According to r²SCAN, neutral V_Ge (site 2 of 15) in Ge15C (space group P1, no. 1) (32-atom cell) has a largest shift of a host atom of 0.486 Å.